First-principles data

Crystal  Symmetry  Method  E_form [eV/atom]
Cd2GeO4  No. 62  DFT-HSE06  -1.39